[r2SCAN+D3(BJ)-ATM] Sr2Bi2S5 in C2/m, monoclinic: conduction-band effective mass = 0.41 m₀
[rev-vdW-DF2] LiAlSe2 in P-4m2: conduction-band effective mass = 0.20 m₀
[PBEsol] LaBiO2Cl2 in P4mm: conduction-band effective mass = 0.30 m₀
[PBEsol] ordered KSbS0.5Se1.5 in P1, triclinic: conduction-band effective mass = 0.37 m₀
[r2SCAN+D3(BJ)-ATM] LaAu2InO4 in P-3m1, trigonal: conduction-band effective mass = 0.43 m₀
[LDA] Cs2RbI3 in P-3m1, trigonal: conduction-band effective mass = 0.29 m₀
[HSE06] Zn6SeTe5 in R3, rhombohedral: conduction-band effective mass = 0.14 m₀
[LDA] CsRbTe in F-43m, cubic: conduction-band effective mass = 0.29 m₀
[r²SCAN] BaPbC4N4S4 in C2, monoclinic (remark: doubtful): conduction-band effective mass = 1.75 m₀
[r2SCAN+D3(BJ)] ordered Ga2Si0.5Ge0.5Se in I-4, tetragonal: conduction-band effective mass = 0.08 m₀
[PBEsol] Rb2LiAlH6 in P-3m1, trigonal: conduction-band effective mass = 0.44 m₀
[PBEsol] MgHe2TiF6 in Fm-3m, cubic (remark: doubtful): conduction-band effective mass = 5.64 m₀
[PBEsol+SOC] CsKS in F-43m, cubic: conduction-band effective mass = 0.35 m₀
[TASK] LiTiNO in P-6m2, hexagonal (remark: doubtful): conduction-band effective mass = 0.70 m₀
[LDA] Sr3PbO4 in I4mm, tetragonal: conduction-band effective mass = 0.58 m₀
[MS-PBEl] Mg4As2O in I4/mmm: conduction-band effective mass = 0.28 m₀